Calculated properties

[LAK on r2SCAN geometries] low-density a-InGaZnO4 (ρ = 5.24 g/cm³), In atom (bonded to 5 O; 2.66 Å from the defect) at interstitial H (charge +1; as a hydroxyl; nearest metals Ga at 2.5 Å, Ga at 2.6 Å, Zn at 2.6 Å, In at 2.7 Å and Ga at 2.9 Å) (remark: such values missed their lab check, which had only other elements; a learned potential made the glass; the sign means little, as η is near 1): indium-115 quadrupolar coupling C_Q = 245 MHz